First-principles data

Within HSE06 on r²SCAN+rVV10 geometries, antipolar orthorhombic (Pbca) Hf0.5Zr0.5O2 doped with 6.25 cat.% Al, charge-compensated by oxygen vacancies on 1.56% of the O sites (on a (001) polar-phase template at 0% epitaxial strain, in its own energetically favored orientation, one Hf15Zr15Al2O63 quasirandom configuration) (remark: not checked against measurements) is found to have a calculated band gap (counting any defect levels) of 5.3 eV.
perovskite-type BaZrO3 (pseudomorphic (110) layer, equibiaxial strain 0%, crystal symmetry C2/c) was studied in DD-PBE0 on r²SCAN+rVV10 geometries (remark: not checked against measurements; its symmetry isn't settled), where its calculated band gap equals 5.1 eV.
Within DD-PBE0 on r²SCAN+rVV10 geometries, anatase TiO2 with 4 Sc for Ti and 4 Sb for Ti in 8 formula units (lowest arrangement found, stress-free, space group I-4m2) (remark: not checked against measurements) is found to have a calculated band gap of 5.3 eV.
Within HSE06 on r²SCAN+rVV10 geometries, a rutile (001) TiO2/ZrO2 SL (7 and 1 cation planes in turn, stress-free, space group Pmna) (remark: not checked against measurements) is found to have a calculated band gap of 3.5 eV.
Gd,F-codoped polar orthorhombic ZrO2 (Pca2₁) with Gd on 3.12% of cation sites and F on 1.56% of anion sites (zero stress, single Zr31GdO63F SQS, homogeneous polarization switching via Pbcm, O ions crossing the cation planes) was studied in HSE06 on r²SCAN+rVV10 geometries (remark: 4f levels left out), where its calculated band gap (at the transition state) equals 5.5 eV.
Ca-Mo co-doped m-HfO2 (P21/c), 6.25 cat% Ca and 6.25 cat% Mo (cell and ions relaxed to zero stress, single Hf28Ca2Mo2O64 SQS cell) was studied in HSE06 on r²SCAN+rVV10 geometries (remark: not checked against measurements), where its calculated band gap (counting any defect levels) equals 3.0 eV.
Within DFT (LDA), TiO2 (rutile phase, 8-f.u. supercell, 1 Ti replaced with Ge) (pseudomorphic (110) layer on MoO2, Cm symmetry) (remark: not checked against measurements; for one orientation of the dopants) is found to have a calculated band gap of 2.0 eV.
a 180° domain wall on the (100) plane of Pca2_1 ZrO2 (with the tetragonal pattern reversed and the polar layers in register, at +1% biaxial strain across the polar axis) was studied in HSE06 on r²SCAN+rVV10 geometries (remark: not checked against measurements), where its calculated band gap (of a single domain, on the supercell's k-mesh) equals 5.5 eV, its calculated band gap (with the walls, on the supercell's k-mesh) equals 5.2 eV, its valence band edge relative to a single domain's equals 0.18 eV and its conduction band edge relative to a single domain's equals -0.12 eV.
polar orthorhombic (Pca21) ZrO2 with Lu on 12.5% of the cation sites and compensating vacancies on 3.12% of the O sites (stress-free, one quasi-random Zr28Lu4O62 cell) was studied in hybrid DFT (HSE06) (remark: not checked against measurements; the polar phase is strongly distorted), where its calculated band gap (counting any defect levels) equals 5.2 eV.
polar orthorhombic (Pca21) HfO2 with Gd on 3.12% of the cation sites, Sc on 3.12% of the cation sites and compensating vacancies on 1.56% of the O sites (stress-free, one quasi-random Hf30GdScO63 cell, uniform polarization reversal with oxygen crossing the cation planes, through Pbcm) was studied in HSE06 on r²SCAN+rVV10 geometries (remark: 4f levels left out), where its calculated band gap (at the transition state) equals 4.9 eV.
TiO2 (rutile) ((100) film strained 25% of the way to the lattice of RhO2, space group Pnnm) was studied in DD-PBE0 on r²SCAN+rVV10 geometries (remark: not checked against measurements), where its calculated band gap equals 3.0 eV.
the (31-40) 180° domain wall in wurtzite CdS (at -3% biaxial strain transverse to the polar axis, IDB* domain wall, kink-to-kink distance 3½ cells, step carried by the kinks already present) was studied in HSE06 on r²SCAN+rVV10 geometries (remark: not checked against measurements; small changes of the gap are unreliable), where its calculated band gap (of a single domain, on the supercell's k-mesh) equals 2.1 eV, its calculated band gap (with the walls, on the supercell's k-mesh) equals 2.1 eV, its valence band edge relative to a single domain's equals 0.02 eV and its conduction band edge relative to a single domain's equals 0.06 eV.
Within DFT (PBEsol), rutile TiO2 with 1 Mg for Ti and 2 interstitial H in 16 formula units (lowest arrangement found, stress-free, space group P1) (remark: not checked against measurements; the rutile cell can't hold a distortion that may lower it) is found to have a calculated band gap of 2.1 eV.
Within DFT (LDA), polar orthorhombic (Pca21) HfO2 with Gd on 6.25% of the cation sites, Sc on 6.25% of the cation sites and compensating vacancies on 3.12% of the O sites (stress-free, one quasi-random Hf28Gd2Sc2O62 cell) (remark: not checked against measurements; 4f levels left out) is found to have a calculated band gap (counting any defect levels) of 3.5 eV.
Ce-doped polar orthorhombic Hf0.25Zr0.75O2 (Pca2₁) with Ce on 3.12% of cation sites (zero pressure, single Zr24Hf7CeO64 SQS realization, lowest switching path found with all atoms free to move independently, 32 f.u.) was studied in HSE06 on r²SCAN+rVV10 geometries, where its calculated band gap (at the transition state) equals 4.1 eV.
Within HSE06 on r²SCAN+rVV10 geometries, antipolar orthorhombic (Pbca) Hf0.5Zr0.5O2 doped with 6.25 cat.% Lu, charge-compensated by oxygen vacancies on 1.56% of the O sites (cell and ions relaxed to zero stress, single Hf15Zr15Lu2O63 SQS cell) (remark: not checked against measurements) is found to have a calculated band gap (counting any defect levels) of 5.0 eV.